Calculated properties

| Crystal | Symmetry | Case | Functional | Result |
|---|---|---|---|---|
| NiS3Si | C2/m | at the lattice parameters of PdSiS3 | HSE06 | theoretical electronic band gap 2.39 eV |
| Li2ZnCl4 | P-42m | - | SG4 | formation enthalpy -1.47 eV atom⁻¹ |
| Cu3Rh4Ge2 | P-3m1 | - | r2SCAN+rVV10 | formation enthalpy -0.29 eV atom⁻¹ |
| AuNiPt4 | P4/mmm | - | HSE06 | D(E) averaged from about 0.2 eV below to about 0.2 eV above E_F 0.481 states/eV per atom; degree of spin polarisation around E_F -26.31 %; maximum atom-resolved spin moment 1.341 μB |
| CsF4O2OsRb | Cm | +3% (001) biaxial strain | SevenNet-l3i5 (machine-learned potential) | average volume per atom 19.6 Å³/atom |
| Bi5O4Y3 | C2 | - | r²SCAN | theoretical density 7.713 g/cm3; average nearest-neighbor distance 2.404 angstrom; lattice constant a 7.066 angstrom; unit cell dimension b 12.41 angstrom; lattice parameter c 7.009 angstrom; angle between the a and c axes of the conventional cell 105.5 deg |
| WPdNi2 | I-4m2 | - | HSE06 | theoretical electronic band gap 0.00 eV |
| Hg4SeTe3 | Pm | - | PET-OMat-S (machine-learned potential) | min. optical phonon freq. at Γ (imag. as negative) 16.21 cm⁻¹ |